DFT results

Task: estimate the DFT-HSE06 result for a Ga substitutional on Si complexed with a Ti substitutional on Si in 4H-carborundum (4H polytype, charge 0, spin 1/2, on the hexagonal site of Si and the quasi-cubic site of Si, about Cs symmetry, nucleus: Si with 4 C at 1.86 to 1.89 Å, 1.86 Å from the atom with the most spin, mean of 2 alike) (remark: probably depends on the cell's size; the isotropic part lacks core polarization).
Answer: Fermi-contact hyperfine coupling a for silicon-29 11.6 MHz and ²⁹Si anisotropic HFCC A_aniso (A∥ = A_iso + 2A_aniso) 0.17 MHz

Task: estimate the DD-PBE0 on HSE06 geometries result for Au on Si's site next to Sn on Si's site in diamond cubic Si [Fd-3m] (charge 0, spin 1/2, about Cs symmetry, nucleus: Si with 4 Si at 2.35 to 2.37 Å, 2.36 Å from the atom with the most spin, mean of 2 alike) (remark: the isotropic part lacks core polarization).
Answer: Fermi-contact hyperfine coupling a for silicon-29 -12.2 MHz and ²⁹Si anisotropic HFCC A_aniso (A∥ = A_iso + 2A_aniso) -3.83 MHz

Task: estimate the PBEsol on HSE06 geometries result for a Hf substitutional on Si complexed with a Si-on-N antisite defect in beta-trisilicon tetranitride (charge -2, spin 1/2, on the N site with 3 Si at a mean 1.74 Å, about C1 symmetry, nucleus: Si with 3 N at 1.78 to 1.83 Å and 1 Si at 2.39 Å, 2.39 Å from the atom with the most spin) (remark: the isotropic part lacks core polarization).
Answer: Fermi-contact hyperfine coupling a for silicon-29 -14.1 MHz and ²⁹Si anisotropic HFCC A_aniso (A∥ = A_iso + 2A_aniso) -11.7 MHz

Q: What does PBEsol on HSE06 geometries give for a Sn substitutional on Si complexed with a Sn substitutional on Si in low quartz (silicon(IV) oxide) (charge -1, spin 1/2, about C1 symmetry, nucleus: Si with 4 O at 1.59 to 1.62 Å, 4.89 Å from the atom with the most spin) (remark: a lower, rearranged state exists; the isotropic part lacks core polarization)?
A: The Fermi-contact hyperfine coupling a for silicon-29 is -25.8 MHz and the ²⁹Si anisotropic HFCC A_aniso (A∥ = A_iso + 2A_aniso) is -1.42 MHz.

Task: estimate the r2SCAN on HSE06 geometries result for a W interstitial defect in zinc-blende Si0.5Ge0.5 (an ordered alloy, charge +1, spin 1/2, about C3v symmetry, nucleus: Si with 4 Ge at 2.40 to 2.43 Å and 1 W at 2.52 Å, 2.52 Å from the atom with the most spin) (remark: sensitive to the k-mesh; rough, as it's sensitive to the k-mesh; the isotropic part lacks core polarization).
Answer: Fermi-contact hyperfine coupling a for silicon-29 41.6 MHz and ²⁹Si anisotropic HFCC A_aniso (A∥ = A_iso + 2A_aniso) -0.63 MHz